First-principles data

DFT-r2SCAN predicts that Cu2WSe4 (I-42m) has a r2SCAN electronic dielectric constant of 7.30.